Computed values

PBE predicts that hexagonal MgIn₂SiO₆ [P-6m2] (using the MgIn₂GeO₆ cell parameters) has a mean NN distance of 1.946 angstrom and an average nearest-neighbor distance at the 5-coordinate Si site of 1.866 angstrom.
PBEsol predicts that monoclinic PbSi₅C₅Sn [Cm] has a volume per atom of 15 Å³/atom.
SevenNet-l3i5 (machine-learned potential) predicts that tetragonal LuTaO₄ [P-4m2] has a lowest optical phonon frequency at Γ (imaginary shown as negative) of -158.3 1/cm.
PBE gives orthorhombic FeCo₅Pt₆ [Cmmm] (biaxial ε_∥ = +3%, (001) plane) a volume per atom of 14 Å³/atom.
PBE gives trigonal Ga₅AlAs₆ [P3m1] (uniaxial strain ε = +0.8% along [1-100]) a lattice parameter a of 4.098 angstrom, a c-axis lattice parameter of 19.92 angstrom, a crystallographic density D_x of 4.755 g/cc, a mean NN distance of 2.493 angstrom, a shortest bond length from Al to its first coordination sphere of 2.483 angstrom and a longest Al bond length in the first coordination shell of 2.497 angstrom.
PBE gives trigonal MgCd₂SeTe₂ [P3m1] a volume per atom of 33 Å³/atom.
PBE gives orthorhombic ordered Ta₀.₅Nb₀.₅P [Pmm2] (Pmm2 site ordering, fraction of unlike pairs = 25%) an E_form of -1.0 eV/atom.
revTPSS gives rhombohedral Zr₂CO [R-3m] a mean density of states in a window of roughly ±0.2 eV centred on E_F of 0.293 states/eV per atom and a mean magnitude of the group velocity on the Fermi surface of 6.929 10⁵ m/s.